Formula, Symmetry, System, Theory, Remark, Result
SnCu2BeTe4, I-4, -0.8% [100] uniaxial strain, HSE06, -, theoretical band gap 0.86 eV
Ga2FeAsS3, Cm, -, r2SCAN, not the ground state, mean Fe-site bond distance (CN = 4) 2.335 angstrom